Calculated properties

According to r2SCAN ΔSCF on r2SCAN+rVV10 geometries, an N atom (in C10H25HfN2O; bonded to 2 C and Hf; one of 2 alike) of the adsorbed product of the step O-Hf(NEtMe)3* + tBuOH → O-Hf(NEtMe)2(OtBu)* + HNEtMe (earlier: Hf(NEtMe)4 binds at O-H and loses NEtMe as HNEtMe) on α-cristobalite SiO2(101) with 4.9 single silanols per nm² (coverage 0.61 per nm²) (remark: not checked against measurements; the product may have lower forms) has a N 1s core-level shift relative to N bonded to 2 C and one Hf in gas-phase Hf(NEtMe)4 of -0.14 eV, an initial-state component of the N 1s XPS chemical shift relative to nitrogen bonded to 2 C and Hf in gaseous tetrakis(ethylmethylamido)hafnium of 0.32 eV and a N 1s final-state shift vs. N bonded to 2 C and Hf in TEMAHf vapor of -0.46 eV.